First-principles data

Q: What does LAK with a full core hole on r²SCAN geometries give for an O atom (neighbours Ga at 1.82 Å (which has 4 O), Ga at 1.84 Å (4 O), Zn at 2.05 Å (6 O); 2.88 Å from the defect) at an O vacancy (charge 0; the missing O was bonded to 2 Ga and 1 Zn; nearest metals Ga at 1.1 Å, Zn at 2.1 Å, Ga at 2.8 Å, Ga at 3.0 Å and Ga at 3.2 Å) in amorphous InGaZnO4 (1 eV broadening, energy scale calibrated to ZnO's measured peak) (remark: not checked against measurements; a learned potential made the glass)?
A: The X-ray absorption cross-section σ at O K-edge peak 1 of 4 is 0.77 Mb, the O K-edge absorption cross section at the 2nd of 4 peaks is 0.89 Mb, the photoabsorption cross-section σ at the 3rd of 4 O K-edge peaks is 0.89 Mb and the σ$_{abs}$ at the 4th of 4 O K-edge maxima is 0.75 Mb.